Al4Ga4Se5Te3 [P3m1], chlorine at the selenium position (site 2 of 5), 1 out of 20; r²SCAN+D3(BJ) (remark: doubtful); substitution energy E_sub: 0.75 eV
Sc5Ir6Sn [C2/m], Nb substituting for Sc (site 2 of 3), 1 in 10; GGA-PBEsol; near-Fermi-level density of states (DOS, window half-width ≈ 0.4 eV): 0.332 states/eV per atom